Calculated properties

- Cs$_2$GaReN$_4$ (I$\bar{4}$, tetragonal), (112) slab: r2SCAN+rVV10 surface formation energy 0.75 J/m^2
- Pb3Ti2SnO12 (P-1): r2SCAN+rVV10 bulk modulus K 170 GPa